Relaxed structures from a DFT study of In at the Σ27 (115)[1-10] symmetric tilt grain boundary in fcc Cu

They can include metastable forms and reference structures, such as a clean host or a free molecule. Learned potentials proposed many of the starting structures, and made any amorphous part.

A periodic cell (Cu215In), relaxed in r2SCAN with the first 30 atoms held:
216
Lattice="7.5851 0 0 0 13.1378 0 0 0 24.9664" pbc="T T T"
Cu 0 7.559 0.283
Cu 2.528 7.559 0.283
Cu 5.057 7.559 0.283
Cu 1.264 2.945 0.716
Cu 3.793 2.945 0.716
Cu 6.321 2.945 0.716
Cu 1.264 5.498 1.005
Cu 3.793 5.498 1.005
Cu 6.321 5.498 1.005
Cu 0 10.713 0.956
Cu 2.528 10.713 0.956
Cu 5.057 10.713 0.956
Cu 1.264 12.79 1.396
Cu 3.793 12.79 1.396
Cu 6.321 12.79 1.396
Cu 1.264 6.221 23.57
Cu 3.793 6.221 23.57
Cu 6.321 6.221 23.57
Cu 0 4.144 24.01
Cu 2.528 4.144 24.01
Cu 5.057 4.144 24.01
Cu 1.264 12.067 23.961
Cu 3.793 12.067 23.961
Cu 6.321 12.067 23.961
Cu 1.264 9.514 24.25
Cu 3.793 9.514 24.25
Cu 6.321 9.514 24.25
Cu 0 0.99 24.683
Cu 2.528 0.99 24.683
Cu 5.057 0.99 24.683
Cu 1.262 8.714 2.036
Cu 3.79 8.714 2.036
Cu 6.318 8.714 2.036
Cu 0.003 1.588 2.285
Cu 2.531 1.589 2.284
Cu 5.061 1.589 2.284
Cu 2.526 4.09 2.63
Cu 5.055 4.09 2.631
Cu 7.583 4.088 2.631
Cu 2.522 6.681 3.01
Cu 5.051 6.681 3.01
Cu 7.579 6.68 3.009
Cu 1.264 10.964 3.08
Cu 3.791 10.965 3.077
Cu 6.319 10.965 3.08
Cu 1.266 0.122 3.81
Cu 3.794 0.124 3.805
Cu 6.322 0.122 3.81
Cu 1.262 2.538 4.225
Cu 3.79 2.54 4.222
Cu 6.318 2.539 4.225
Cu 2.524 9.142 4.179
Cu 5.049 9.142 4.178
Cu 7.579 9.139 4.176
Cu 1.256 4.979 4.598
Cu 3.785 4.981 4.597
Cu 6.313 4.98 4.598
Cu 2.531 11.611 5.144
Cu 5.047 11.611 5.142
Cu 7.581 11.608 5.144
Cu 1.253 7.341 5.246
Cu 3.78 7.342 5.25
Cu 6.307 7.341 5.246
Cu 2.529 0.894 5.796
Cu 5.044 0.894 5.795
Cu 7.579 0.895 5.797
Cu 2.521 3.286 6.222
Cu 5.044 3.287 6.222
Cu 7.575 3.289 6.223
Cu 1.257 9.855 6.253
Cu 3.782 9.863 6.268
Cu 6.306 9.855 6.253
Cu 2.513 5.673 6.663
Cu 5.04 5.674 6.663
Cu 7.569 5.676 6.661
Cu 1.275 12.342 7.194
Cu 6.292 12.341 7.193
Cu 3.784 12.351 7.238
Cu 2.511 8.09 7.34
Cu 5.037 8.091 7.34
Cu 7.567 8.085 7.335
Cu 1.273 1.619 7.832
Cu 6.288 1.619 7.832
Cu 3.78 1.575 7.871
Cu 1.247 4.034 8.225
Cu 3.775 4.015 8.229
Cu 6.302 4.035 8.225
Cu 7.57 10.512 8.33
Cu 2.513 10.561 8.364
Cu 5.043 10.56 8.365
Cu 1.243 6.432 8.663
Cu 3.77 6.432 8.665
Cu 6.297 6.433 8.663
Cu 1.246 8.695 9.437
Cu 3.772 8.712 9.438
Cu 6.298 8.696 9.437
Cu 2.582 12.996 9.519
Cu 4.976 12.993 9.519
In 7.571 13.005 9.54
Cu 2.511 2.472 9.839
Cu 5.041 2.471 9.839
Cu 7.569 2.544 9.853
Cu 2.506 4.957 10.173
Cu 5.031 4.957 10.173
Cu 7.561 4.982 10.179
Cu 3.775 10.926 10.538
Cu 1.268 10.865 10.571
Cu 6.282 10.866 10.571
Cu 1.248 6.861 11.111
Cu 3.771 6.86 11.104
Cu 6.294 6.862 11.111
Cu 3.779 1.119 11.513
Cu 1.271 1.178 11.584
Cu 6.286 1.177 11.584
Cu 2.511 8.907 11.596
Cu 5.029 8.909 11.596
Cu 7.563 8.902 11.598
Cu 3.767 3.631 11.761
Cu 1.239 3.665 11.778
Cu 6.295 3.664 11.777
Cu 2.509 12.205 12.222
Cu 5.04 12.204 12.223
Cu 7.568 12.19 12.259
Cu 2.514 5.563 12.806
Cu 5.032 5.563 12.806
Cu 7.566 5.574 12.81
Cu 1.242 10.208 13.199
Cu 3.768 10.22 13.192
Cu 6.295 10.209 13.198
Cu 2.506 2.517 13.497
Cu 5.031 2.516 13.496
Cu 7.561 2.514 13.496
Cu 1.25 7.623 13.533
Cu 3.777 7.627 13.528
Cu 6.303 7.624 13.532
Cu 1.246 0.412 13.923
Cu 3.773 0.414 13.899
Cu 6.3 0.411 13.922
Cu 1.246 4.482 14.598
Cu 3.774 4.48 14.601
Cu 6.302 4.481 14.598
Cu 2.504 11.585 14.767
Cu 5.031 11.585 14.767
Cu 7.56 11.58 14.775
Cu 2.513 9.087 15.122
Cu 5.039 9.086 15.122
Cu 7.569 9.083 15.123
Cu 2.515 6.509 15.536
Cu 5.043 6.508 15.537
Cu 7.571 6.508 15.538
Cu 1.243 2.206 15.618
Cu 3.771 2.204 15.614
Cu 6.299 2.206 15.618
Cu 1.237 13.036 16.32
Cu 3.765 13.037 16.311
Cu 6.294 13.035 16.32
Cu 2.514 4.02 16.718
Cu 5.042 4.02 16.718
Cu 7.57 4.021 16.717
Cu 1.248 10.63 16.723
Cu 3.775 10.633 16.723
Cu 6.302 10.63 16.724
Cu 1.254 8.203 17.102
Cu 3.782 8.205 17.102
Cu 6.31 8.203 17.102
Cu 2.51 1.527 17.679
Cu 5.037 1.527 17.679
Cu 7.566 1.527 17.679
Cu 1.258 5.84 17.74
Cu 3.786 5.841 17.739
Cu 6.314 5.84 17.74
Cu 2.511 12.256 18.312
Cu 5.037 12.256 18.312
Cu 7.567 12.254 18.314
Cu 2.519 9.876 18.732
Cu 5.046 9.876 18.732
Cu 7.575 9.874 18.731
Cu 1.254 3.288 18.763
Cu 3.783 3.288 18.764
Cu 6.311 3.288 18.763
Cu 2.526 7.493 19.162
Cu 5.055 7.493 19.163
Cu 7.583 7.492 19.162
Cu 1.25 0.769 19.752
Cu 3.779 0.769 19.753
Cu 6.307 0.769 19.752
Cu 2.527 5.071 19.805
Cu 5.056 5.071 19.805
Cu 7.584 5.071 19.805
Cu 1.255 11.55 20.375
Cu 3.783 11.551 20.375
Cu 6.311 11.55 20.375
Cu 1.262 9.117 20.735
Cu 3.79 9.117 20.736
Cu 6.319 9.117 20.735
Cu 2.522 2.572 20.815
Cu 5.051 2.572 20.815
Cu 7.579 2.572 20.815
Cu 1.271 6.706 21.152
Cu 3.799 6.706 21.152
Cu 6.328 6.706 21.152
Cu 1.264 4.41 21.879
Cu 3.793 4.41 21.879
Cu 6.321 4.41 21.879
Cu 2.521 0.11 21.976
Cu 5.05 0.11 21.976
Cu 7.578 0.11 21.976
Cu 2.525 10.656 22.337
Cu 5.054 10.656 22.337
Cu 7.582 10.656 22.337
Cu 0.005 8.161 22.681
Cu 2.533 8.161 22.681
Cu 5.061 8.161 22.68
Cu 1.262 2.154 22.942
Cu 3.79 2.154 22.942
Cu 6.318 2.154 22.942

A periodic cell (Cu215In), relaxed in r2SCAN with the first 30 atoms held:
216
Lattice="7.5851 0 0 0 13.1378 0 0 0 24.9664" pbc="T T T"
Cu 0 7.559 0.283
Cu 2.528 7.559 0.283
Cu 5.057 7.559 0.283
Cu 1.264 2.945 0.716
Cu 3.793 2.945 0.716
Cu 6.321 2.945 0.716
Cu 1.264 5.498 1.005
Cu 3.793 5.498 1.005
Cu 6.321 5.498 1.005
Cu 0 10.713 0.956
Cu 2.528 10.713 0.956
Cu 5.057 10.713 0.956
Cu 1.264 12.79 1.396
Cu 3.793 12.79 1.396
Cu 6.321 12.79 1.396
Cu 1.264 6.221 23.57
Cu 3.793 6.221 23.57
Cu 6.321 6.221 23.57
Cu 0 4.144 24.01
Cu 2.528 4.144 24.01
Cu 5.057 4.144 24.01
Cu 1.264 12.067 23.961
Cu 3.793 12.067 23.961
Cu 6.321 12.067 23.961
Cu 1.264 9.514 24.25
Cu 3.793 9.514 24.25
Cu 6.321 9.514 24.25
Cu 0 0.99 24.683
Cu 2.528 0.99 24.683
Cu 5.057 0.99 24.683
Cu 1.262 8.726 2.014
Cu 3.79 8.725 2.014
Cu 6.319 8.726 2.015
Cu 0.003 1.601 2.282
Cu 2.531 1.601 2.282
Cu 5.059 1.601 2.283
Cu 2.526 4.105 2.633
Cu 5.055 4.106 2.634
Cu 7.584 4.105 2.634
Cu 2.522 6.693 2.997
Cu 5.051 6.694 2.997
Cu 7.58 6.694 2.997
Cu 1.263 10.979 3.075
Cu 3.791 10.978 3.074
Cu 6.32 10.979 3.074
Cu 1.265 0.146 3.799
Cu 3.792 0.145 3.797
Cu 6.322 0.145 3.798
Cu 2.523 9.141 4.135
Cu 5.051 9.142 4.135
Cu 7.579 9.142 4.135
Cu 1.262 2.574 4.222
Cu 3.789 2.575 4.22
Cu 6.32 2.575 4.221
Cu 1.257 5.011 4.606
Cu 3.785 5.013 4.604
Cu 6.315 5.013 4.605
Cu 2.525 11.64 5.124
Cu 5.053 11.639 5.121
Cu 7.581 11.64 5.123
Cu 1.251 7.363 5.236
Cu 3.78 7.364 5.236
Cu 6.308 7.364 5.236
Cu 2.522 0.956 5.764
Cu 5.05 0.957 5.757
Cu 7.579 0.957 5.764
Cu 2.518 3.351 6.228
Cu 5.047 3.353 6.222
Cu 7.576 3.352 6.228
Cu 1.254 9.864 6.183
Cu 3.782 9.865 6.184
Cu 6.31 9.865 6.185
Cu 2.512 5.729 6.688
Cu 5.041 5.73 6.685
Cu 7.57 5.73 6.688
Cu 1.254 12.424 7.143
Cu 3.789 12.424 7.142
Cu 6.305 12.424 7.141
Cu 2.51 8.132 7.32
Cu 5.039 8.133 7.32
Cu 7.567 8.132 7.32
Cu 1.25 1.686 7.804
Cu 3.785 1.686 7.795
Cu 6.3 1.686 7.795
Cu 2.513 10.623 8.224
Cu 5.041 10.624 8.227
Cu 7.57 10.623 8.224
Cu 1.246 4.114 8.256
Cu 3.78 4.111 8.251
Cu 6.298 4.112 8.251
Cu 1.241 6.519 8.705
Cu 3.772 6.517 8.704
Cu 6.296 6.517 8.703
Cu 2.541 13.095 9.237
Cu 7.54 13.094 9.238
Cu 5.041 13.114 9.293
Cu 1.242 8.831 9.382
Cu 3.771 8.833 9.38
Cu 6.3 8.833 9.38
Cu 2.541 2.544 9.787
Cu 5.038 2.5 9.818
Cu 7.536 2.543 9.788
Cu 5.032 5.04 10.231
Cu 2.507 5.055 10.229
Cu 7.555 5.055 10.229
Cu 1.246 11.158 10.33
Cu 3.776 11.166 10.329
Cu 6.3 11.165 10.329
Cu 1.245 7.052 11.134
Cu 3.776 7.052 11.129
Cu 6.3 7.052 11.129
In 1.247 0.914 11.425
Cu 3.841 0.909 11.395
Cu 6.238 0.907 11.395
Cu 2.506 9.199 11.475
Cu 5.034 9.197 11.471
Cu 7.561 9.199 11.476
Cu 3.767 3.57 11.738
Cu 6.295 3.568 11.738
Cu 1.239 3.635 11.758
Cu 2.531 11.888 12.322
Cu 5.036 11.948 12.284
Cu 7.542 11.889 12.321
Cu 2.518 5.559 12.724
Cu 5.039 5.55 12.715
Cu 7.559 5.559 12.724
Cu 5.033 2.389 13.421
Cu 1.239 10.01 13.363
Cu 3.775 10.015 13.357
Cu 6.288 10.017 13.357
Cu 2.51 2.43 13.467
Cu 7.556 2.429 13.466
Cu 1.248 7.531 13.587
Cu 3.779 7.537 13.581
Cu 6.303 7.539 13.58
Cu 3.771 0.307 13.854
Cu 6.303 0.307 13.854
Cu 1.246 0.292 13.953
Cu 1.246 4.428 14.506
Cu 3.78 4.418 14.501
Cu 6.299 4.418 14.501
Cu 2.507 11.489 14.83
Cu 5.031 11.507 14.811
Cu 7.557 11.49 14.83
Cu 2.511 8.96 15.227
Cu 5.038 8.966 15.228
Cu 7.565 8.961 15.227
Cu 1.242 2.148 15.583
Cu 3.776 2.143 15.56
Cu 6.293 2.143 15.56
Cu 2.517 6.407 15.574
Cu 5.043 6.408 15.572
Cu 7.569 6.408 15.574
Cu 1.239 12.98 16.338
Cu 3.766 12.992 16.301
Cu 6.297 12.992 16.301
Cu 2.517 3.979 16.649
Cu 5.042 3.978 16.65
Cu 7.567 3.979 16.649
Cu 1.246 10.564 16.768
Cu 3.777 10.572 16.764
Cu 6.3 10.572 16.764
Cu 1.252 8.124 17.171
Cu 3.781 8.128 17.172
Cu 6.308 8.127 17.172
Cu 5.038 1.5 17.645
Cu 2.514 1.499 17.651
Cu 7.562 1.498 17.651
Cu 1.257 5.76 17.77
Cu 3.786 5.762 17.772
Cu 6.313 5.762 17.772
Cu 2.517 12.219 18.315
Cu 5.04 12.225 18.306
Cu 7.563 12.219 18.315
Cu 1.254 3.267 18.723
Cu 3.783 3.268 18.726
Cu 6.31 3.268 18.727
Cu 2.519 9.832 18.763
Cu 5.046 9.837 18.764
Cu 7.574 9.832 18.763
Cu 2.524 7.439 19.2
Cu 5.053 7.442 19.201
Cu 7.582 7.439 19.2
Cu 1.251 0.749 19.729
Cu 3.78 0.751 19.732
Cu 6.306 0.752 19.732
Cu 2.526 5.022 19.832
Cu 5.055 5.024 19.833
Cu 7.584 5.022 19.832
Cu 1.255 11.53 20.374
Cu 3.785 11.532 20.375
Cu 6.31 11.532 20.375
Cu 2.522 2.554 20.795
Cu 5.051 2.555 20.797
Cu 7.58 2.554 20.795
Cu 1.262 9.092 20.755
Cu 3.79 9.093 20.756
Cu 6.319 9.093 20.756
Cu 1.269 6.675 21.173
Cu 3.797 6.675 21.173
Cu 6.326 6.675 21.173
Cu 1.264 4.382 21.893
Cu 3.792 4.383 21.893
Cu 6.321 4.382 21.893
Cu 2.522 0.098 21.962
Cu 5.05 0.099 21.964
Cu 7.579 0.098 21.962
Cu 2.525 10.651 22.34
Cu 5.054 10.651 22.341
Cu 7.582 10.651 22.34
Cu 0.004 8.153 22.689
Cu 2.532 8.153 22.689
Cu 5.061 8.153 22.689
Cu 1.262 2.136 22.933
Cu 3.79 2.136 22.933
Cu 6.319 2.136 22.933

A periodic cell (Cu215In), relaxed in r2SCAN with the first 30 atoms held:
216
Lattice="7.5851 0 0 0 13.1378 0 0 0 24.9664" pbc="T T T"
Cu 0 7.559 0.283
Cu 2.528 7.559 0.283
Cu 5.057 7.559 0.283
Cu 1.264 2.945 0.716
Cu 3.793 2.945 0.716
Cu 6.321 2.945 0.716
Cu 1.264 5.498 1.005
Cu 3.793 5.498 1.005
Cu 6.321 5.498 1.005
Cu 0 10.713 0.956
Cu 2.528 10.713 0.956
Cu 5.057 10.713 0.956
Cu 1.264 12.79 1.396
Cu 3.793 12.79 1.396
Cu 6.321 12.79 1.396
Cu 1.264 6.221 23.57
Cu 3.793 6.221 23.57
Cu 6.321 6.221 23.57
Cu 0 4.144 24.01
Cu 2.528 4.144 24.01
Cu 5.057 4.144 24.01
Cu 1.264 12.067 23.961
Cu 3.793 12.067 23.961
Cu 6.321 12.067 23.961
Cu 1.264 9.514 24.25
Cu 3.793 9.514 24.25
Cu 6.321 9.514 24.25
Cu 0 0.99 24.683
Cu 2.528 0.99 24.683
Cu 5.057 0.99 24.683
Cu 1.262 8.721 2.02
Cu 3.79 8.721 2.018
Cu 6.319 8.722 2.018
Cu 0.003 1.588 2.284
Cu 2.531 1.588 2.283
Cu 5.06 1.588 2.285
Cu 2.526 4.088 2.629
Cu 5.055 4.089 2.629
Cu 7.583 4.088 2.629
Cu 2.524 6.68 2.997
Cu 5.051 6.682 2.997
Cu 7.579 6.681 2.997
Cu 1.263 10.969 3.09
Cu 3.79 10.971 3.088
Cu 6.321 10.971 3.088
Cu 1.266 0.124 3.813
Cu 3.792 0.127 3.812
Cu 6.325 0.127 3.813
Cu 2.524 9.125 4.145
Cu 5.051 9.127 4.14
Cu 7.579 9.125 4.144
Cu 1.261 2.538 4.225
Cu 3.789 2.543 4.224
Cu 6.318 2.542 4.224
Cu 1.257 4.977 4.592
Cu 3.787 4.982 4.593
Cu 6.313 4.982 4.593
Cu 1.252 7.332 5.231
Cu 3.783 7.338 5.236
Cu 6.306 7.338 5.235
Cu 2.524 11.622 5.167
Cu 5.053 11.627 5.158
Cu 7.582 11.622 5.167
Cu 2.522 0.901 5.803
Cu 5.051 0.909 5.796
Cu 7.581 0.901 5.803
Cu 2.517 3.291 6.222
Cu 5.046 3.301 6.221
Cu 7.575 3.292 6.222
Cu 1.254 9.825 6.195
Cu 3.791 9.834 6.197
Cu 6.301 9.833 6.196
Cu 2.516 5.674 6.656
Cu 5.042 5.686 6.666
Cu 7.567 5.674 6.656
Cu 1.255 12.371 7.246
Cu 3.789 12.382 7.234
Cu 6.306 12.382 7.234
Cu 2.515 8.081 7.318
Cu 5.039 8.099 7.339
Cu 7.563 8.08 7.318
Cu 3.786 1.618 7.847
Cu 6.303 1.619 7.847
Cu 1.252 1.611 7.851
Cu 1.245 4.029 8.226
Cu 3.773 4.042 8.227
Cu 6.303 4.043 8.227
Cu 2.545 10.519 8.229
Cu 7.54 10.518 8.229
Cu 5.043 10.561 8.298
Cu 1.242 6.417 8.65
Cu 3.769 6.452 8.67
Cu 6.301 6.452 8.67
Cu 1.242 8.665 9.402
Cu 3.772 8.739 9.436
Cu 6.298 8.739 9.436
Cu 2.556 13.129 9.421
Cu 7.528 13.129 9.421
Cu 5.042 13.05 9.468
Cu 2.511 2.491 9.833
Cu 5.04 2.479 9.828
Cu 7.567 2.492 9.833
Cu 2.505 4.968 10.178
Cu 5.032 4.968 10.174
Cu 7.558 4.969 10.178
In 1.248 11.031 10.465
Cu 3.832 11.008 10.479
Cu 6.248 11.007 10.479
Cu 1.242 6.867 11.101
Cu 3.78 6.879 11.102
Cu 6.289 6.88 11.102
Cu 1.249 1.089 11.491
Cu 3.782 1.104 11.496
Cu 6.301 1.103 11.496
Cu 2.519 8.895 11.613
Cu 7.548 8.897 11.612
Cu 5.034 8.958 11.575
Cu 1.239 3.62 11.748
Cu 3.769 3.62 11.745
Cu 6.295 3.62 11.745
Cu 2.558 12.216 12.318
Cu 5.041 12.194 12.256
Cu 7.524 12.214 12.319
Cu 2.512 5.547 12.778
Cu 5.038 5.545 12.781
Cu 7.563 5.547 12.778
Cu 1.241 10.19 13.243
Cu 3.772 10.199 13.221
Cu 6.294 10.198 13.221
Cu 2.505 2.515 13.482
Cu 5.033 2.53 13.488
Cu 7.561 2.515 13.482
Cu 1.248 7.601 13.536
Cu 3.78 7.611 13.53
Cu 6.302 7.61 13.53
Cu 1.247 0.432 13.921
Cu 3.788 0.44 13.923
Cu 6.292 0.439 13.923
Cu 1.246 4.49 14.586
Cu 3.772 4.492 14.591
Cu 6.304 4.492 14.591
Cu 2.506 11.592 14.788
Cu 5.032 11.592 14.776
Cu 7.558 11.592 14.788
Cu 2.514 9.075 15.132
Cu 5.04 9.078 15.133
Cu 7.566 9.075 15.132
Cu 2.515 6.508 15.547
Cu 5.043 6.51 15.544
Cu 7.571 6.508 15.547
Cu 1.241 2.219 15.614
Cu 3.769 2.22 15.616
Cu 6.298 2.22 15.616
Cu 1.237 13.048 16.322
Cu 3.766 13.048 16.321
Cu 6.292 13.048 16.321
Cu 2.512 4.033 16.713
Cu 5.041 4.034 16.713
Cu 7.57 4.033 16.713
Cu 1.246 10.635 16.728
Cu 3.776 10.636 16.728
Cu 6.301 10.635 16.728
Cu 1.254 8.207 17.11
Cu 3.782 8.207 17.112
Cu 6.31 8.207 17.112
Cu 2.508 1.537 17.679
Cu 5.037 1.537 17.68
Cu 7.565 1.537 17.679
Cu 1.257 5.845 17.749
Cu 3.785 5.845 17.748
Cu 6.313 5.845 17.748
Cu 2.51 12.261 18.312
Cu 5.038 12.261 18.313
Cu 7.566 12.261 18.312
Cu 2.519 9.881 18.736
Cu 5.047 9.881 18.738
Cu 7.575 9.881 18.736
Cu 1.253 3.297 18.761
Cu 3.781 3.297 18.76
Cu 6.31 3.297 18.76
Cu 2.525 7.497 19.169
Cu 5.054 7.498 19.169
Cu 7.583 7.497 19.169
Cu 1.25 0.773 19.751
Cu 3.778 0.773 19.751
Cu 6.307 0.773 19.751
Cu 2.526 5.074 19.81
Cu 5.055 5.074 19.81
Cu 7.583 5.074 19.81
Cu 1.255 11.554 20.374
Cu 3.783 11.555 20.375
Cu 6.311 11.555 20.375
Cu 1.262 9.12 20.739
Cu 3.79 9.12 20.74
Cu 6.319 9.12 20.739
Cu 2.522 2.575 20.813
Cu 5.05 2.575 20.812
Cu 7.579 2.575 20.813
Cu 1.27 6.708 21.156
Cu 3.798 6.708 21.155
Cu 6.326 6.707 21.155
Cu 1.264 4.41 21.881
Cu 3.792 4.411 21.881
Cu 6.32 4.411 21.881
Cu 2.521 0.112 21.975
Cu 5.05 0.113 21.975
Cu 7.578 0.112 21.975
Cu 2.525 10.659 22.337
Cu 5.053 10.659 22.337
Cu 7.582 10.659 22.337
Cu 0.004 8.162 22.682
Cu 2.533 8.162 22.682
Cu 5.061 8.162 22.682
Cu 1.262 2.153 22.94
Cu 3.79 2.154 22.941
Cu 6.318 2.154 22.941

A periodic cell (Cu215In), relaxed in r2SCAN with the first 30 atoms held:
216
Lattice="7.5851 0 0 0 13.1378 0 0 0 24.9664" pbc="T T T"
Cu 0 7.559 0.283
Cu 2.528 7.559 0.283
Cu 5.057 7.559 0.283
Cu 1.264 2.945 0.716
Cu 3.793 2.945 0.716
Cu 6.321 2.945 0.716
Cu 1.264 5.498 1.005
Cu 3.793 5.498 1.005
Cu 6.321 5.498 1.005
Cu 0 10.713 0.956
Cu 2.528 10.713 0.956
Cu 5.057 10.713 0.956
Cu 1.264 12.79 1.396
Cu 3.793 12.79 1.396
Cu 6.321 12.79 1.396
Cu 1.264 6.221 23.57
Cu 3.793 6.221 23.57
Cu 6.321 6.221 23.57
Cu 0 4.144 24.01
Cu 2.528 4.144 24.01
Cu 5.057 4.144 24.01
Cu 1.264 12.067 23.961
Cu 3.793 12.067 23.961
Cu 6.321 12.067 23.961
Cu 1.264 9.514 24.25
Cu 3.793 9.514 24.25
Cu 6.321 9.514 24.25
Cu 0 0.99 24.683
Cu 2.528 0.99 24.683
Cu 5.057 0.99 24.683
Cu 1.262 8.741 2.002
Cu 3.789 8.741 2.001
Cu 6.319 8.741 2.002
Cu 0.004 1.606 2.28
Cu 2.532 1.606 2.28
Cu 5.06 1.606 2.281
Cu -0.001 4.116 2.628
Cu 2.527 4.116 2.628
Cu 5.056 4.115 2.627
Cu 2.523 6.705 2.977
Cu 5.051 6.705 2.975
Cu 7.58 6.705 2.977
Cu 1.263 10.998 3.086
Cu 3.791 10.998 3.086
Cu 6.321 10.998 3.086
Cu 1.267 0.166 3.8
Cu 3.795 0.167 3.8
Cu 6.324 0.167 3.8
Cu 2.521 9.151 4.113
Cu 5.051 9.151 4.108
Cu 7.581 9.151 4.113
Cu 1.263 2.602 4.21
Cu 3.791 2.604 4.21
Cu 6.32 2.605 4.21
Cu 1.258 5.036 4.596
Cu 3.788 5.037 4.594
Cu 6.314 5.038 4.593
Cu 2.525 11.684 5.145
Cu 5.054 11.686 5.142
Cu 7.583 11.684 5.145
Cu 1.253 7.376 5.21
Cu 3.782 7.378 5.206
Cu 6.308 7.378 5.206
Cu 2.524 1.015 5.748
Cu 5.053 1.02 5.747
Cu 7.581 1.015 5.748
Cu 1.254 9.882 6.146
Cu 3.785 9.88 6.135
Cu 6.309 9.88 6.135
Cu 2.519 3.409 6.214
Cu 5.048 3.414 6.214
Cu 7.577 3.409 6.214
Cu 2.521 5.765 6.688
Cu 5.042 5.772 6.693
Cu 7.563 5.766 6.687
Cu 1.256 12.523 7.15
Cu 3.788 12.527 7.147
Cu 6.31 12.528 7.146
Cu 2.519 8.154 7.273
Cu 5.04 8.154 7.28
Cu 7.562 8.154 7.272
Cu 1.253 1.785 7.774
Cu 3.781 1.792 7.773
Cu 6.31 1.792 7.773
Cu 2.527 10.704 8.137
Cu 5.044 10.69 8.134
Cu 7.56 10.705 8.137
Cu 1.246 4.166 8.269
Cu 3.778 4.176 8.269
Cu 6.299 4.176 8.269
Cu 1.243 6.567 8.681
Cu 3.775 6.58 8.733
Cu 6.297 6.58 8.732
Cu 2.519 0.144 9.236
Cu 5.042 0.146 9.236
Cu 7.567 0.145 9.236
Cu 1.245 8.966 9.249
Cu 3.78 8.916 9.295
Cu 6.296 8.916 9.293
Cu 2.51 2.554 9.827
Cu 5.038 2.56 9.824
Cu 7.566 2.554 9.827
Cu 2.522 5.085 10.242
Cu 7.543 5.085 10.242
Cu 1.246 11.406 10.181
Cu 3.788 11.388 10.186
Cu 6.292 11.39 10.185
Cu 5.032 5.113 10.262
Cu 3.845 7.209 11.197
Cu 6.232 7.208 11.196
In 1.246 7.278 11.267
Cu 5.036 9.454 11.305
Cu 2.537 9.561 11.271
Cu 7.532 9.559 11.271
Cu 1.248 0.904 11.383
Cu 3.778 0.907 11.385
Cu 6.303 0.906 11.385
Cu 1.239 3.567 11.722
Cu 3.773 3.562 11.725
Cu 6.29 3.562 11.725
Cu 2.508 11.905 12.255
Cu 5.039 11.891 12.255
Cu 7.569 11.904 12.256
Cu 2.54 5.487 12.732
Cu 5.037 5.527 12.706
Cu 7.534 5.487 12.731
Cu 1.238 9.828 13.312
Cu 3.769 9.88 13.319
Cu 6.293 9.879 13.32
Cu 2.503 2.344 13.373
Cu 5.031 2.329 13.371
Cu 7.56 2.344 13.373
Cu 3.771 7.397 13.724
Cu 6.305 7.398 13.722
Cu 1.245 0.258 13.818
Cu 3.772 0.25 13.818
Cu 6.303 0.25 13.818
Cu 1.245 7.308 13.887
Cu 1.245 4.381 14.507
Cu 3.783 4.364 14.5
Cu 6.293 4.364 14.5
Cu 2.496 11.42 14.743
Cu 7.564 11.419 14.744
Cu 5.03 11.427 14.754
Cu 5.039 8.92 15.242
Cu 2.519 8.925 15.252
Cu 7.559 8.924 15.253
Cu 1.239 2.099 15.508
Cu 3.767 2.095 15.507
Cu 6.295 2.095 15.507
Cu 2.538 6.305 15.712
Cu 5.042 6.328 15.664
Cu 7.545 6.304 15.713
Cu 1.236 12.935 16.245
Cu 3.762 12.934 16.246
Cu 6.295 12.934 16.247
Cu 2.514 3.905 16.658
Cu 5.04 3.912 16.655
Cu 7.566 3.905 16.659
Cu 1.246 10.537 16.739
Cu 3.775 10.538 16.739
Cu 6.303 10.538 16.739
Cu 1.253 8.076 17.186
Cu 3.785 8.083 17.194
Cu 6.305 8.083 17.194
Cu 2.507 1.455 17.595
Cu 5.035 1.456 17.593
Cu 7.564 1.455 17.595
Cu 1.256 5.688 17.825
Cu 3.789 5.694 17.825
Cu 6.306 5.693 17.827
Cu 2.51 12.193 18.272
Cu 5.038 12.195 18.272
Cu 7.567 12.193 18.273
Cu 1.253 3.205 18.736
Cu 3.781 3.206 18.735
Cu 6.308 3.206 18.735
Cu 2.519 9.804 18.744
Cu 5.047 9.807 18.747
Cu 7.576 9.804 18.744
Cu 2.525 7.404 19.211
Cu 5.053 7.407 19.217
Cu 7.582 7.404 19.211
Cu 1.249 0.727 19.696
Cu 3.777 0.728 19.695
Cu 6.305 0.728 19.695
Cu 2.526 4.971 19.858
Cu 5.053 4.971 19.861
Cu 7.581 4.971 19.858
Cu 1.256 11.511 20.348
Cu 3.783 11.512 20.348
Cu 6.312 11.512 20.348
Cu 1.262 9.076 20.746
Cu 3.79 9.076 20.747
Cu 6.32 9.077 20.747
Cu 2.521 2.514 20.807
Cu 5.049 2.514 20.807
Cu 7.577 2.514 20.807
Cu 1.269 6.651 21.178
Cu 3.796 6.651 21.18
Cu 6.327 6.651 21.18
Cu 2.521 0.082 21.943
Cu 5.049 0.082 21.942
Cu 7.577 0.082 21.943
Cu 1.263 4.356 21.904
Cu 3.791 4.356 21.906
Cu 6.32 4.356 21.905
Cu 2.526 10.648 22.33
Cu 5.054 10.648 22.329
Cu 7.583 10.648 22.329
Cu 0.004 8.151 22.685
Cu 2.532 8.151 22.685
Cu 5.061 8.151 22.685
Cu 1.261 2.118 22.938
Cu 3.789 2.118 22.938
Cu 6.317 2.117 22.938
